Simulation summary

Calculations on triclinic AgPbBF$_6$ (space group P1, #1) with r2SCAN+rVV10 yield an average volume per atom of 14.8 A^3/atom.
With r2SCAN meta-GGA, we obtain for monoclinic GaPdY$_2$ (space group P2$_1$/m, #11) a ρλ figure of merit along the worst transport axis of 29.5 ×10⁻¹⁶ Ω m².
With r2SCAN meta-GGA, we obtain for trigonal In$_7$ZnMg$_4$ (space group P$\bar{3}$m1, #164) a Zn 3d orbital occupancy per atom of 10, a zinc 3d band centre (filled states only, Fermi level at zero) of -7.72 eV, an In 5s orbital occupancy per atom of 1.4, an indium 5s band centre (filled states only, Fermi level at zero) of -5.12 eV, an In 5p orbital occupancy per atom of 2.4 and an indium 5p band centre (filled states only, Fermi level at zero) of -3.26 eV.
With r2SCAN meta-GGA, we obtain for orthorhombic NiNbTa (space group Fmmm, #69) (remark: metallic, and in good metals electrons carry most of the heat) a Wiedemann–Franz estimate of κ$_e$ at T = 300 K of 14 W m-1 K-1, a Pugh's ratio B/G of 2.70, a v$_l$ of 5.24 km/s, a shear-wave speed c$_s$ of 2.61 km/s, a v$_m$ of 2.93 km/s, a T$_D$ of 349 K and a lower limit of lattice thermal conductivity of 0.93 W m-1 K-1.
With r2SCAN+rVV10, we obtain for orthorhombic In$_2$SrAs (space group Amm2, #38) a bare plasma frequency ω$_{pl}$ of 4.36 eV, an rms Fermi velocity ⟨v_F²⟩^(1/2) of 8.04 ×10⁵ m/s, a resistivity–mean free path product (ρλ) of 21.6 ×10⁻¹⁶ Ω m², a lowest plasma frequency ω$_p$ of 3.29 eV, a highest plasma frequency ω$_p$ in any direction of 5.22 eV and a best-axis ρλ of 16.1 ×10⁻¹⁶ Ω m².
Calculations on orthorhombic VOBr (vanadium(III) oxybromide) (space group Pmmn, #59) with r2SCAN+U+rVV10 yield a maximum spin moment within an atomic sphere of 1.52 Bohr magnetons.
With r2SCAN meta-GGA, we obtain for monoclinic TiHf$_2$C$_2$ (space group C2/m, #12) a bare plasma frequency ω$_{pl}$ of 3.22 eV, an rms Fermi velocity ⟨v_F²⟩^(1/2) of 4.14 ×10⁵ m/s, a resistivity–mean free path product (ρλ) of 20.7 ×10⁻¹⁶ Ω m², a lowest plasma frequency ω$_p$ of 2.35 eV, a highest plasma frequency ω$_p$ in any direction of 4.07 eV and a best-axis ρλ of 14.3 ×10⁻¹⁶ Ω m².
With r2SCAN meta-GGA, we obtain for orthorhombic AlInSc$_2$ (space group Cmmm, #65) a L* (CIELAB colour) of 75, a CIELAB red-green coordinate a* of 1, a CIELAB b* of 0.00 and a chroma C* of 1.